DFT results

With HSE06, we obtain for F on O's site in amorphous InGaZnO4 of low density (5.24 g/cm³) (at an O site originally bonded to Ga at 1.82 Å, Zn at 1.90 Å, In at 2.11 Å) (remark: a learned potential made the glass; not checked against measurements; one site in one model) a reaction energy for filling the oxygen vacancy with ½F2 (charge state 0 → +1, Fermi level at the CBM, negative if favorable) of -4.09 eV and a reaction energy for filling the oxygen vacancy with ½F2 (charge state +2 → +1, Fermi level at the CBM, negative if favorable) of -5.05 eV.